Computed values

[PBEsol] ordered Sc0.25In0.5Al0.25N (No. 65) (remark: doubtful): static permittivity = 79.8
[r2SCAN] WNbGeSi3 (No. 123): calculated band gap = 0.00 eV